[r2SCAN+rVV10] rearranged OH-bearing amorphous InGaZnO4 surface at an adsorbed HF coverage of 1.7 nm⁻², simulation cell with a 1.16 nm² cross-section parallel to the surface (remark: a rebuilt layer, which a real surface needn't reach; one patch of a glass that a learned potential made): pre-modification mean Bader charge of surface Ga that becomes bonded to 1 added F = 1.91 e, final-state mean Bader charge of surface gallium bonded to 1 added F = 2.02 e, starting mean length of the surviving Ga–O back bonds at surface Ga to which 1 added F will be bonded = 1.858 Å, mean Ga–O back-bond length after modification, intact back bonds of surface Ga bonded to 1 added F = 1.915 Å
[r2SCAN+rVV10] initially bare α-Al2O3(0001), after replacing 0.7 O per nm² by 2 Cl each, 1.37 nm² cell: pre-modification mean Bader charge of surface Al that becomes bonded to 1 added Cl = 2.55 e, final-state mean Bader charge of surface aluminum bonded to 1 added Cl = 2.56 e, starting mean length of the surviving Al–O back bonds at surface Al to which 1 added Cl will be bonded = 1.687 Å, mean Al–O back-bond length after modification, intact back bonds of surface Al bonded to 1 added Cl = 1.762 Å